InSSbSe2 (No. 156), +0.5% uniaxial deformation along [11-20]
functional: r²SCAN+D3(BJ)
mean transverse normal strain: -0.165 %

Mo3S4Se4Ti (No. 156)
functional: GFN1-xTB (tight binding)
remark: doubtful: it relaxed to a cell whose proportions differ from the given one's by over 8%
calculated band gap: 0.28 eV

Hf3NbO8 (No. 65), +2% uniaxial deformation along [001]
functional: r2SCAN
atomic volume: 10.7 Å^3/atom

delafossite PdCoO2 (R-3m), +3% shear strain between [1-100] and [0001]
functional: PBEsol+DMFT
largest long-lived d-shell local moment in the paramagnetic state: 0.061 μB
highest instantaneous on-site magnetic moment of the d electrons: 1.033 μB
QP mass enhancement: 1.230